Within PET-MAD-S 1.6 (machine-learned potential), Ba2RhCu2 (space group R-3m) is found to have a volume of 32 Å³ per atom.
Mg4SnGe3N8 (space group P1) was studied in DD-r2SCANH, where its calculated band gap equals 4.2 eV.